Calculated properties

PBE0-D3(BJ)/SMD//B3LYP-D4 run on oxidative attack of aqueous ClO⁻ on the Ge–Si bond of the Ge(SiH3)3–SiH3 cluster model of SiGe, +3 explicit H2O, 1 M etchant, 1-step oxidation, alternative to the lowest route found (remark: this method missed its lab check; only the oxidant's O transfer was searched, and its Cl transfer may be much faster; ωB97M-V's barriers for Ge and SiGe are far above those from measured etch rates) finished: Gibbs energy barrier at 25 °C (largest rise from the reactants or any minimum reached first) = 58.7 kJ/mol
HISS run on zinc-blende SiGe (F-43m), defect pair of P substituting for Si and a vacant Si site, alloy with ordered site occupancy, spin-only moment 1 μ_B at charge state 0, 2 μ_B at charge state -1 (remark: the spin is unsure; the same atoms are lower as another defect; such values missed their lab check) finished: emission width at 0 K (electron capture at charge 0) = 0.10 eV, emission width at 0 K (hole capture at charge -1) = 0.10 eV
a mean-field microkinetic model on optB88-vdW//rev-vdW-DF2 (worse than guessing on published processes) run on thermal ALD of Pt on Pt(111) from Pt(MeCp)(CH3)3, then O2, then CH3OH, doses: 10 Pa for 2 s then 100 Pa for 10 s then 100 Pa for 10 s, with 5 s purges (remark: this model missed its lab check; depends on steps whose barriers are unknown; the model has no sink for the precursor's carbon, so any that stays limits growth) finished: lowest temperature of the ALD window (scanned from 50 to 400 °C) = 250 °C
r2SCAN+rVV10 run on iron-doped GaN, hexagonal BN-like polymorph with planarity enforced, 8.33% cation-site doping, fully relaxed Ga44Fe4N48 supercell, one special quasi-random structure (remark: not checked against measurements) finished: energy relative to the wurtzite phase = 449.5 meV per formula unit